| formula | symmetry | case | method | remark | result |
|---|---|---|---|---|---|
| NH3 adsorbed on bare MgO(100) | - | coverage 0.71 per nm², intact | ωB97M-V//r2SCAN+rVV10 | - | adsorption energy (negative if bound) -0.65 eV |
| a-In-Zn-O (cation ratio In:Zn = 1:5) | - | Zn atom (bonded to 4 O; 3.19 Å from the defect) at interstitial H (charge -1; as H on metal; nearest metals Zn at 1.7 Å, Zn at 1.9 Å, Zn at 2.3 Å, Zn at 2.6 Å and Zn at 3.1 Å) | LAK on r2SCAN geometries | such values missed their lab check; a learned potential made the glass; usually not the lowest form at this charge | quadrupole coupling C_Q of ⁶⁷Zn -17.4 MHz |
| N2H4/θ-TaN(0001), bare Ta termination | - | molecularly adsorbed at 1.12 per nm² | rev-vdW-DF2 | the same calculation in r2SCAN+rVV10 missed its lab check; the surface is metastable, as it has a lower form; at best metastable, as a reacted form is lower in r2SCAN+rVV10 | adsorption energy (negative if bound) -1.86 eV |
| a shorted capacitor of wurtzite Al0.67Sc0.33N (0001) between Al(111) electrodes | - | 8 cation planes thick, ordered alloy with zigzag chains of the rarer cation, fcc Al strained to fit the film, abrupt single-domain model, with 1/3 F added for each outermost cation at its top interface, polarized away from the top interface | PBEsol on r2SCAN+rVV10 geometries | not checked against measurements; an electrode reconstructed; an electrode reconstructed in the reference capacitor; includes any change in the interface's reconstruction | energy change from the stoichiometric interface (relative to F2 at 0 K, uncorrected) -3.50 eV per F added |
| diamond cubic Si | Fd-3m | Cl_Si defect, charge +2, spin 1/2, about C2v symmetry, nucleus: Si with 4 Si at 2.35 to 2.37 Å, 3.54 Å from the atom with the most spin, mean of 2 alike | PBEsol on HSE06 geometries | another electronic state than HSE06's; the isotropic part lacks core polarization | isotropic ²⁹Si hyperfine coupling a -0.87 MHz; axial ²⁹Si hyperfine coupling b (A∥ = a + 2b) -0.78 MHz |
| BuOH adsorbed on bare W(110) | - | molecularly adsorbed at 0.88 per nm² | r2SCAN+rVV10 | - | shortest bond from adsorbate O to surface W 2.20 Å; largest change in C-O bond length on adsorption 0.031 Å; largest change in C-H bond length on adsorption 0.011 Å |
| wurtzite GaN with Sc on 8.33% of the cation sites | - | (0001) film at +3% biaxial strain, one quasi-random Ga44Sc4N48 cell | r2SCAN+rVV10 | - | effective coordination number of Ga 4.0; mean bond length of Ga 1.976 Å; effective coordination number of Sc 4.0; mean bond length of Sc 2.095 Å; effective coordination number of N 4.0; mean bond length of N 1.983 Å |
| gaseous Zr(OiPr) | - | name: isopropoxozirconium | ωB97X-D3(BJ) | - | Hirshfeld charge on the Zr atom 0.14 e; Hirshfeld charge on the isopropoxo ligand -0.14 e; Hirshfeld spin population on the Zr atom 1.00; Hirshfeld spin population on the isopropoxo ligand 0.00 |
| surface decomposition of SiHBr3* to SiHBr2* + Br* on the Si termination of tetragonal-phase WSi2(112) | - | - | rev-vdW-DF2 | - | Si-Br distance in the transition state (breaking bond) 2.37 Å; magnitude of the transition state's imaginary frequency (rigid slab) 124 cm-1; net Bader charge on the adsorbate in the transition state -0.18 e; zero-point correction to the forward barrier -0.05 eV |
| F-covered α-cristobalite SiO2(101), 4.9 F per nm² | - | ligand transfer F* + In(CH3)3 → CH3* + InF(CH3)2, which hands CH3 to a top Si atom (originally bonded to 3 O and 1 F), A = 1.63 nm² per surface cell | RPBE//r2SCAN+rVV10 | r2SCAN+rVV10 missed its lab check on barriers | activation barrier (from the adsorbed state) 1.21 eV; transition-state energy (relative to the separated reactants) 1.48 eV; reverse barrier (from the adsorbed products) 1.39 eV; overall barrier (largest rise from any state to a later one, desorption included) 1.48 eV |
| ThCr2Si2-type LaPd2As2 | - | geometry optimized at the r²SCAN level | r²SCAN | - | product ρλ of resistivity and mean free path (constant mean free path, along a) 22.0 ×10⁻¹⁶ Ω m²; product ρλ of resistivity and mean free path (constant mean free path, along c) 14.6 ×10⁻¹⁶ Ω m²; product ρλ of resistivity and mean free path (constant mean free path, from the conductivity's mean over directions) 18.9 ×10⁻¹⁶ Ω m² |
| a free-standing (100) film of 6 cation layers cut from rutile (P42/mnm) TiO2 | - | 2×2 cell, with 3 × (O replaced by 2 F) on each face per 54 Å² cell | LDA on r2SCAN+rVV10 geometries | not checked against measurements | surface energy (mean of both faces, relative to the crystal and free HF and H2O at 0 K) -0.34 J/m²; energy change from the bare film (per O replaced by 2 F, taking up HF and giving off H2O, negative if favorable) -1.592 eV; magnitude of the difference between its faces' vacuum levels 0.01 eV |
| interstitial N at the asymmetric 52.2° grain boundary (3 -4 0)/(2 -11 10) (Σ75) in bcc Mo | - | site ranked 47 of 147 from the most stable by a learned potential, 0.67 solute atoms per nm² | LAK + Landauer transport | the same calculation in r2SCAN missed its lab check on pure metals' clean boundaries | specific resistance added to the clean boundary's 0.061 fΩ m²; specific resistance 1.06 fΩ m²; mean electron reflection probability (incident from the (3 -4 0) grain) 55.0 %; mean electron reflection probability (incident from the (2 -11 10) grain) 54.3 %; Landauer conductance per area 0.5154 ×10¹⁵ S/m² |
| amorphous InGaZnO4 with a low mass density of 4.75 g cm⁻³ | - | O atom (bonded to 1 In and 2 Zn; 2.83 Å from the defect) at interstitial H (charge -1; as a hydroxyl; nearest metals Ga at 2.4 Å, Zn at 2.6 Å, In at 2.8 Å, Zn at 3.3 Å and Zn at 3.4 Å) | r²SCAN | not checked against measurements; a learned potential made the glass; metals trap two of the electrons, and in HSE06 such forms are almost never as stable as charge +1; includes a lasting rearrangement of the glass; without the cell's charged background, about 0.2 eV higher per unit of positive charge; with the core hole its sign may differ | initial-state O 1s binding-energy shift (relative to its element's mean in the defect-free film) -0.52 eV; initial-state O 1s binding-energy shift (relative to the same atom without the defect) -0.21 eV |
| antipolar Pbca phase of HfO2 with 6.25% Si substitution on the cation sublattice | - | lattice-matched to the polar phase's (001) plane under +3% biaxial strain, own minimum-energy orientation, cation disorder from a single Hf30Si2O64 SQS | DFT-LDA | not checked against measurements | shortest edge of the pseudocubic cell 4.820 Å; middle edge of the pseudocubic cell 5.097 Å; longest edge of the pseudocubic cell 5.363 Å |
| bixbyite In2O3 | Ia-3 | Si on In's site next to interstitial O, charge 0, spin 1/2, on the In site with 6 O at a mean 2.19 Å, about C1 symmetry, nucleus: Si with 4 O at 1.62 to 1.68 Å, part of the defect, 3.49 Å from the atom with the most spin | DD-PBE0 on HSE06 geometries | this charge is never the stable one | net spin on the atom (in its Voronoi cell) 0.008 electrons |
| Mo(HCl)(NH2)Cl_ads → Mo(NH2)Cl_ads + HCl_ads on Mo2N(001) (β phase, Mo/N surface termination) | - | - | harmonic transition-state theory on rev-vdW-DF2 | this method missed its lab check on barriers; only an estimate, as no saddle converged | log10 of the forward rate constant in s⁻¹ (200 °C) 11.6; log10 of the forward rate constant in s⁻¹ (300 °C) 11.7; log10 of the forward rate constant in s⁻¹ (400 °C) 11.8 |
| CH2NH on the (111) surface of rhodium | - | - | detailed balance with unit sticking on RPBE//rev-vdW-DF2 | the same calculation in rev-vdW-DF2 missed its lab check on binding energies | log10 of the desorption rate constant in s⁻¹ (200 °C) 9.8; log10 of the desorption rate constant in s⁻¹ (300 °C) 11.2; log10 of the desorption rate constant in s⁻¹ (400 °C) 12.1 |
| the reaction SiH2F* → SiHF* + H* on Si/Ti-terminated Ti5Si3(0001) | - | - | rev-vdW-DF2 | not checked against measurements; the program warned about an electronic state | reaction energy (each species adsorbed separately) -0.67 eV |
| the aqueous half-reaction [MoO3F(OH)(H2O)]²⁻ + H⁺ + e⁻ ⇌ [MoOF(OH)4]²⁻ | - | - | r2SCAN-D4/SMD//B3LYP-D4 with 12 explicit outer waters | the method's mean absolute error on like measurements is 0.30 V | standard reduction potential vs SHE -0.31 V |
| LaNiO3(001)/Pca2_1-Hf0.5Zr0.5O2(001)/LaNiO3(001) heterostructure in short circuit with LaO electrode termination at both interfaces | - | 8 cation planes thick, ordered alloy, cubic perovskite LaNiO3 strained to fit the film, abrupt single-domain model, polarization counted from cubic fluorite | r2SCAN+rVV10 | not checked against measurements; the electrode is strained by up to 6.2%; an electrode reconstructed | out-of-plane electric field in the film (negative if it opposes the polarization) -1.9 MV/cm |
| cubic BAs | F-43m | H_i–As_B, minimum-energy configuration at every charge state | HSE | not checked against measurements | change in formation energy at a hydrostatic volume change of -1.5% (charge -1, Fermi level at the valence band top) 276 meV; change in formation energy at a hydrostatic volume change of +1.5% (charge -1, Fermi level at the valence band top) -271 meV; change in formation energy at -2% biaxial strain in the (001) plane in the most favourable orientation (charge -1, Fermi level at the valence band top) 395 meV; change in formation energy at -1% strain under uniaxial stress along [110] in the most favourable orientation (charge -1, Fermi level at the valence band top) 45 meV; change in formation energy at +1% strain under uniaxial stress along [110] in the most favourable orientation (charge -1, Fermi level at the valence band top) -206 meV |
| 4H-SiC(000-1) with bilayer-height steps and H termination away from the reaction site | - | reaction SiHCl3(g) → SiCl3* + H* (dissociative adsorption) at two neighbouring atoms of a step's edge (bare Si and bare Si), lateral cell area of 2.62 nm² | r2SCAN+rVV10 | this method missed its lab check on barriers; a barrierless path may exist; a spin crossing wasn't calculated; a structure isn't fully relaxed; its electronic state is in doubt | activation barrier (from the adsorbed state) 0.05 eV; transition-state energy (relative to the separated reactants) -0.35 eV; reverse barrier 2.67 eV; overall barrier (largest rise from any state to a later one) 0.05 eV |
| one H2 molecule on free-standing monolayer 1H-WSe2 with two Se vacancies, one in each face and as close as they can be | - | - | HSE06-D3(BJ) on r2SCAN+rVV10 geometries | r2SCAN+rVV10 missed its lab check on the few such cases measured; the molecule can also react with the sheet | adsorption energy (in its physisorption well, negative if bound) -0.115 eV |